Simulation summary

Compound  Space group  Functional  Bulk modulus K [GPa]
Al17O21N3  P1  DFT-r2SCAN  223
Ge20Sb3I4  Pm-3n  r²SCAN+rVV10  66
RbLa3Hf4Sb2Te2O24  P1  DFT-r2SCAN  147
Zn20Ge2Si18AsN39  P1  DFT-r2SCAN  203
NaMgScGe2Se6  P312  r²SCAN+rVV10  30
CoSn3Br3  P21/m  r²SCAN+rVV10  28
Ni4Sn3Sb9  Cm  DFT-r2SCAN  81
ThCo3  R-3m  DFT-r2SCAN  105
TaNbN2  P-6  DFT-r2SCAN  317
V2RuAu  P4/nmm  DFT-r2SCAN  182
AuAlTe2  I-42d  DFT-r2SCAN  56
ScTi3Sn7SbO16  C2/m  DFT-PBEsol  62